First-principles data

Task: estimate the DFT (r2SCAN) result for the TaRu₃Al₂ (110) surface in P4/mmm (4.3 Å thick film).
Answer: calculated bandgap 0.00 eV

Task: estimate the DFT (r2SCAN) result for HfZr2TiS4O4 in C2.
Answer: calculated bandgap 0.87 eV

Task: estimate the mBEEF result for the (101) surface of Zr8Au in I4/mmm (11.6 Å film).
Answer: calculated bandgap 0.00 eV

Q: What does hybrid DFT (HSE06) give for the (100) surface of ZrTaAg in P4/nmm (8.5 Å film)?
A: The calculated bandgap is 0.00 eV.

Q: What does TASK give for the MgAcReO₆ (112̄0) surface in P312 (5.2 Å thick film)?
A: The calculated bandgap is 2.09 eV.

Q: What does DFT (PBEsol) give for the Ba₂AlSiP (010) surface in P2₁/m (17.3 Å thick film)?
A: The calculated bandgap is 0.22 eV.

Q: What does hybrid DFT (HSE06) give for ordered AlAs₀.₅Sb₀.₅ in Fdd2?
A: The calculated bandgap is 1.86 eV.

Task: estimate the hybrid DFT (HSE06) result for the Zr₃TaSi₂ (110) surface in Fmm2 (9.0 Å thick film).
Answer: calculated bandgap 0.00 eV

Task: estimate the DFT (r2SCAN) result for Cd10S2Te3Se5 in Pm.
Answer: calculated bandgap 0.73 eV

Q: What does WC give for the Sc₂In₃GaN₆ (100) surface in C2/m (14.4 Å thick film)?
A: The calculated bandgap is 0.00 eV.

Task: estimate the hybrid DFT (HSE06) result for a (101)-oriented slab of MoCr₈ (parent-cubic {310} orientation, thickness of about 8 Å, with replacement of the outermost chromium by tungsten).
Answer: calculated bandgap 0.00 eV

Q: What does BEEF-vdW give for a sheet of Cu2ZrS3 in P21/m (3 layers)?
A: The calculated bandgap is 0.73 eV.

Task: estimate the mBEEF result for ordered Bi₂Se₀.₅Te₂.₅ in C2/m.
Answer: calculated bandgap 0.00 eV

Task: estimate the hybrid DFT (HSE06) result for Rb6BiAsS8 in P-43m.
Answer: calculated bandgap 2.27 eV

Task: estimate the DFT (r2SCAN) result for HfNb₂C₃ in P3̄m1.
Answer: calculated bandgap 0.00 eV

Q: What does hybrid DFT (HSE06) give for a (0001) film of CoPd (about 8 Å thick ({111} on the underlying cubic axes))?
A: The calculated bandgap is 0.00 eV.

Task: estimate the LAK result for In4BiSb3 in P-43m.
Answer: calculated bandgap 0.00 eV

Task: estimate the hybrid DFT (HSE06) result for WMoIrAg in Pmma.
Answer: calculated bandgap 0.00 eV

Q: What does HSE03 give for the ZrPdAg (112̄0) surface in P6₃/mmc (9.4 Å thick film)?
A: The calculated bandgap is 0.00 eV.

Task: estimate the DFT (r2SCAN) result for AlPTe2Se2 in P1.
Answer: calculated bandgap 0.86 eV

Q: What does r²SCAN+rVV10 give for the ordered Hf₀.₅Ti₀.₅N (001) surface in I4₁/amd (4.4 Å thick film)?
A: The calculated bandgap is 0.00 eV.

Q: What does hybrid DFT (HSE06) give for Li2AlGaTeSe3 in P1?
A: The calculated bandgap is 3.14 eV.

Q: What does EV93 give for the HfPdSi₂ (010) surface in Pmc2₁ (20.9 Å thick film)?
A: The calculated bandgap is 0.00 eV.

Q: What does DFT-LDA give for the Mn₆Ge₂P (101̄0) surface in P6̄2m (21.9 Å thick film)?
A: The calculated bandgap is 0.00 eV.

Q: What does hybrid DFT (HSE06) give for the Ti₆PtGe₂ (101̄0) surface in P6̄2m (6.2 Å thick film)?
A: The calculated bandgap is 0.00 eV.

Q: What does HSEsol give for the (110) surface of YAl in Pm-3m (7.6 Å film)?
A: The calculated bandgap is 0.00 eV.

Task: estimate the hybrid DFT (HSE06) result for the Sc₂IrCoGa₄ (010) surface in Amm2 (8.1 Å thick film).
Answer: calculated bandgap 0.00 eV

Q: What does hybrid DFT (HSE06) give for the AgZnGa (100) surface in I4mm (12.1 Å thick film)?
A: The calculated bandgap is 0.00 eV.

Task: estimate the MS0 result for TiAuAl₂ in P4/mmm.
Answer: calculated bandgap 0.00 eV

Task: estimate the hybrid DFT (HSE06) result for GaSbO₄ in Pnc2.
Answer: calculated bandgap 3.15 eV

Task: estimate the HISS+SOC result for a (001)-oriented slab of LaAuIn (approximately 12 Å thick, indexed in the unit cell of the ordered structure).
Answer: calculated bandgap 0.00 eV

Task: estimate the hybrid DFT (HSE06) result for Sr₂PdAl in R3m.
Answer: calculated bandgap 0.00 eV